Computed values

- ZnTaNbO₆ [P4₂nm]: HSE06 hybrid DFT (remark: without LO-TO splitting) top zone-centre optical mode 895 cm-1
- LaBiFe₂O₆ [R3]: r2SCAN+U (remark: without LO-TO splitting) top zone-centre optical mode 671 cm-1
- NaLiZnTe2 [P3m1]: r2SCAN meta-GGA (remark: without LO-TO splitting) top zone-centre optical mode 345 cm-1
- Mg2Ti3O8 [Pmn21]: r2SCANh (remark: without LO-TO splitting) top zone-centre optical mode 761 cm-1
- LaGaN₂ [P2₁2₁2₁]: r2SCAN meta-GGA (remark: without LO-TO splitting) top zone-centre optical mode 643 cm-1
- Na₃Li₂Cu₃Ti₄O₁₂ [P1̄]: r2SCAN+U (remark: without LO-TO splitting) top zone-centre optical mode 746 cm-1
- CsNbO₂F₂ [Amm2]: r2SCAN meta-GGA (remark: without LO-TO splitting) top zone-centre optical mode 652 cm-1
- N-niobium pentoxide [C2/m]: HSE06 hybrid DFT (remark: without LO-TO splitting) top zone-centre optical mode 1045 cm-1; vs experimental value: Nb2O5 (H, P2/m): highest zone-centre phonon 995 cm⁻¹ (298 K)
- Sc2Si4O11 [P-1]: r2SCAN meta-GGA (remark: without LO-TO splitting) top zone-centre optical mode 1167 cm-1
- CaHfF₆ [Fm3̄m]: r2SCAN meta-GGA (remark: without LO-TO splitting) top zone-centre optical mode 643 cm-1
- TaVO5 [Pnma]: r2SCAN+U+rVV10 (remark: without LO-TO splitting) top zone-centre optical mode 1023 cm-1
- Ti5WO13 [P21/c]: HSE06 hybrid DFT (remark: without LO-TO splitting) top zone-centre optical mode 994 cm-1